Simulation summary

1. Cu2InGaSe4 (space group I-42m): PBEsol+D3(BJ) formation energy -0.37 eV/atom
2. Ga2Al2S2TeSe3 (space group P1): MS2 (remark: doubtful: it includes the strain energy of another functional's geometry) formation energy -0.76 eV/atom
3. YLi5F8 (space group I-4m2): r2SCAN formation energy -3.48 eV/atom
4. Sr2TeI2 (space group P-3m1): vdW-DF2 formation energy -2.00 eV/atom